Crystal	Symmetry	Functional	Result
RbAlVF6	Imma	r²SCAN+U	electron effective mass 0.55 m₀
Sr2Ag4Zn3Sn	P-4m2	r2SCAN	elastic stiffness constant C11 82.8 GPa; elastic stiffness constant C12 33.9 GPa; elastic stiffness constant C13 55.9 GPa; elastic stiffness constant C33 78.0 GPa; elastic stiffness constant C44 19.9 GPa; elastic stiffness constant C66 14.7 GPa
LaPt2GeSi	P4/nmm	r2SCAN	interband ε_2 at 0.5 eV 53; interband ε_2 at 0.75 eV 41; interband ε_2 at 1 eV 33; interband ε_2 at 1.25 eV 27; interband ε_2 at 1.5 eV 19; interband ε_2 at 2 eV 12
Sc2AlN	P6_3/mmc	r2SCAN	NN Sc–N separation 2.22 angstrom; NN Sc–Al separation 3.03 angstrom